First-principles data

Formula; Space group; Case; Method; Remark; Result
Pb3SnO8 (lead tin oxide); Immm, No. 71; temperature: 300, mass of: Sn, mass: 72.6; Boltzmann equation in r2SCAN, with Sn's mass set to 72.6; -; "mean width of the phonons, as a share of their frequency, at 300 K by the Boltzmann equation in r2SCAN, with one element's mass changed 1.50 %; share of the lattice thermal conductivity that is tunnelling between modes at 300 K by the Boltzmann equation in r2SCAN, with one element's mass changed 2.49 %; share of the heat-carrying phonons' scattering that is by four-phonon collisions at 300 K by the Boltzmann equation in r2SCAN, with one element's mass changed 8.2 %; free path beyond which half of the heat is carried at 300 K by the Boltzmann equation in r2SCAN, with one element's mass changed 41.9 nm"
Ca2AgCoN2 (calcium silver cobalt nitride); Pmmm, No. 47; temperature: 300, mass of: Ag, mass: 63.5; Boltzmann equation in r2SCAN, with Ag's mass set to 63.5; -; "mean width of the phonons, as a share of their frequency, at 300 K by the Boltzmann equation in r2SCAN, with one element's mass changed 3.56 %; share of the lattice thermal conductivity that is tunnelling between modes at 300 K by the Boltzmann equation in r2SCAN, with one element's mass changed 3.99 %; share of the heat-carrying phonons' scattering that is by four-phonon collisions at 300 K by the Boltzmann equation in r2SCAN, with one element's mass changed 19.6 %; free path beyond which half of the heat is carried at 300 K by the Boltzmann equation in r2SCAN, with one element's mass changed 9.1 nm"
MnAl2O4 spinel; -; temperature: 300, mass of: Mn, mass: 24.3; Boltzmann equation in r2SCAN, with Mn's mass set to 24.3; -; "mean width of the phonons, as a share of their frequency, at 300 K by the Boltzmann equation in r2SCAN, with one element's mass changed 1.10 %; share of the lattice thermal conductivity that is tunnelling between modes at 300 K by the Boltzmann equation in r2SCAN, with one element's mass changed 4.00 %; share of the heat-carrying phonons' scattering that is by four-phonon collisions at 300 K by the Boltzmann equation in r2SCAN, with one element's mass changed 3.0 %; free path beyond which half of the heat is carried at 300 K by the Boltzmann equation in r2SCAN, with one element's mass changed 48.6 nm"
NaGd4S5 (sodium gadolinium sulfide); I4/m, No. 87; temperature: 300, mass of: S, mass: 128.0; Boltzmann equation in r2SCAN, with S's mass set to 128; -; "mean width of the phonons, as a share of their frequency, at 300 K by the Boltzmann equation in r2SCAN, with one element's mass changed 3.40 %; share of the lattice thermal conductivity that is tunnelling between modes at 300 K by the Boltzmann equation in r2SCAN, with one element's mass changed 1.00 %; share of the heat-carrying phonons' scattering that is by four-phonon collisions at 300 K by the Boltzmann equation in r2SCAN, with one element's mass changed 10.0 %; free path beyond which half of the heat is carried at 300 K by the Boltzmann equation in r2SCAN, with one element's mass changed 84.2 nm"
Sc4GeTe4; C2/m, No. 12; temperature: 300, mass of: Sc, mass: 127.6; Boltzmann equation in r2SCAN, with Sc's mass set to 127.6; -; "mean width of the phonons, as a share of their frequency, at 300 K by the Boltzmann equation in r2SCAN, with one element's mass changed 0.92 %; share of the lattice thermal conductivity that is tunnelling between modes at 300 K by the Boltzmann equation in r2SCAN, with one element's mass changed 2.46 %; share of the heat-carrying phonons' scattering that is by four-phonon collisions at 300 K by the Boltzmann equation in r2SCAN, with one element's mass changed 6.1 %; free path beyond which half of the heat is carried at 300 K by the Boltzmann equation in r2SCAN, with one element's mass changed 38.1 nm"
Ti4GaAlN2; P-6m2; temperature: 300, mass of: Ga, mass: 114.8; Boltzmann equation in r2SCAN, with Ga's mass set to 114.8; -; "mean width of the phonons, as a share of their frequency, at 300 K by the Boltzmann equation in r2SCAN, with one element's mass changed 0.57 %; share of the lattice thermal conductivity that is tunnelling between modes at 300 K by the Boltzmann equation in r2SCAN, with one element's mass changed 0.46 %; share of the heat-carrying phonons' scattering that is by four-phonon collisions at 300 K by the Boltzmann equation in r2SCAN, with one element's mass changed 5.9 %; free path beyond which half of the heat is carried at 300 K by the Boltzmann equation in r2SCAN, with one element's mass changed 29.2 nm"
Sc3Al5O12; Ia-3d; temperature: 300, grain: 20, mass of: Sc, mass: 138.9; Boltzmann equation in r2SCAN, with Sc's mass set to 138.9; -; mean width of the phonons, as a share of their frequency, at 300 K by the Boltzmann equation in r2SCAN, with one element's mass changed 2.57 %
chalcopyrite AuInTe2; -; temperature: 300, grain: 20, mass of: Au, mass: 107.9; Boltzmann equation in r2SCAN, with Au's mass set to 107.9; -; mean width of the phonons, as a share of their frequency, at 300 K by the Boltzmann equation in r2SCAN, with one element's mass changed 12.43 %
HfMoN2 (hafnium molybdenum nitride); Pnma, No. 62; temperature: 300, mass of: Hf, mass: 88.9; Boltzmann equation in r2SCAN, with Hf's mass set to 88.9; -; "mean width of the phonons, as a share of their frequency, at 300 K by the Boltzmann equation in r2SCAN, with one element's mass changed 0.88 %; share of the lattice thermal conductivity that is tunnelling between modes at 300 K by the Boltzmann equation in r2SCAN, with one element's mass changed 1.51 %; share of the heat-carrying phonons' scattering that is by four-phonon collisions at 300 K by the Boltzmann equation in r2SCAN, with one element's mass changed 2.6 %; free path beyond which half of the heat is carried at 300 K by the Boltzmann equation in r2SCAN, with one element's mass changed 42.3 nm"
ordered Sc1.5Al0.5N; P6_3/mmc, No. 194; temperature: 300, mass of: Al, mass: 3.0; Boltzmann equation in r2SCAN, with Al's mass set to 3; -; "mean width of the phonons, as a share of their frequency, at 300 K by the Boltzmann equation in r2SCAN, with one element's mass changed 2.40 %; share of the lattice thermal conductivity that is tunnelling between modes at 300 K by the Boltzmann equation in r2SCAN, with one element's mass changed 1.00 %; share of the heat-carrying phonons' scattering that is by four-phonon collisions at 300 K by the Boltzmann equation in r2SCAN, with one element's mass changed 5.0 %; free path beyond which half of the heat is carried at 300 K by the Boltzmann equation in r2SCAN, with one element's mass changed 67.5 nm"
CsCu3TiSe4 (cesium copper titanium selenide); P2_1/m, No. 11; temperature: 300, mass of: Cs, mass: 1.0; Boltzmann equation in r2SCAN, with Cs's mass set to 1; -; mean width of the phonons, as a share of their frequency, at 300 K by the Boltzmann equation in r2SCAN, with one element's mass changed 10 %
CrTeBr; Pmmn, No. 59; temperature: 300, mass of: Te, mass: 32.1; Boltzmann equation in r2SCAN+rVV10, with Te's mass set to 32.1; -; "mean width of the phonons, as a share of their frequency, at 300 K by the Boltzmann equation in r2SCAN, with one element's mass changed 0.84 %; share of the lattice thermal conductivity that is tunnelling between modes at 300 K by the Boltzmann equation in r2SCAN, with one element's mass changed 0.66 %; share of the heat-carrying phonons' scattering that is by four-phonon collisions at 300 K by the Boltzmann equation in r2SCAN, with one element's mass changed 12.3 %; free path beyond which half of the heat is carried at 300 K by the Boltzmann equation in r2SCAN, with one element's mass changed 29.0 nm"
ordered InSb0.25As0.75; P-43m, No. 215; temperature: 300, mass of: Sb, mass: 74.9; Boltzmann equation in r2SCAN+rVV10, with Sb's mass set to 74.9; -; "mean width of the phonons, as a share of their frequency, at 300 K by the Boltzmann equation in r2SCAN, with one element's mass changed 0.96 %; share of the lattice thermal conductivity that is tunnelling between modes at 300 K by the Boltzmann equation in r2SCAN, with one element's mass changed 0.88 %; share of the heat-carrying phonons' scattering that is by four-phonon collisions at 300 K by the Boltzmann equation in r2SCAN, with one element's mass changed 27.4 %; free path beyond which half of the heat is carried at 300 K by the Boltzmann equation in r2SCAN, with one element's mass changed 299.7 nm"
KYBeF6 (potassium yttrium beryllium fluoride); P2_1/m, No. 11; temperature: 300, mass of: F, mass: 4.8; Boltzmann equation in r2SCAN, with F's mass set to 4.8; -; mean width of the phonons, as a share of their frequency, at 300 K by the Boltzmann equation in r2SCAN, with one element's mass changed 8.11 %
α-Li5AlO4; -; temperature: 300, mass of: Al, mass: 45.0; Boltzmann equation in r2SCAN, with Al's mass set to 45; -; "mean width of the phonons, as a share of their frequency, at 300 K by the Boltzmann equation in r2SCAN, with one element's mass changed 1.97 %; share of the lattice thermal conductivity that is tunnelling between modes at 300 K by the Boltzmann equation in r2SCAN, with one element's mass changed 11.36 %; share of the heat-carrying phonons' scattering that is by four-phonon collisions at 300 K by the Boltzmann equation in r2SCAN, with one element's mass changed 3.5 %; free path beyond which half of the heat is carried at 300 K by the Boltzmann equation in r2SCAN, with one element's mass changed 35.0 nm"
1T-PtSe2; -; temperature: 300, mass of: Pt, mass: 79.0; Boltzmann equation in r2SCAN+rVV10, with Pt's mass set to 79; relaxed again to a c axis 11% longer than its try's; "mean width of the phonons, as a share of their frequency, at 300 K by the Boltzmann equation in r2SCAN, with one element's mass changed 0.30 %; share of the lattice thermal conductivity that is tunnelling between modes at 300 K by the Boltzmann equation in r2SCAN, with one element's mass changed 0.00 %; share of the heat-carrying phonons' scattering that is by four-phonon collisions at 300 K by the Boltzmann equation in r2SCAN, with one element's mass changed 3.0 %; free path beyond which half of the heat is carried at 300 K by the Boltzmann equation in r2SCAN, with one element's mass changed 72.2 nm"